Computed values

Calculations on LiZnAs in P4/nmm with r²SCAN yield an E_form of -0.55 eV per atom.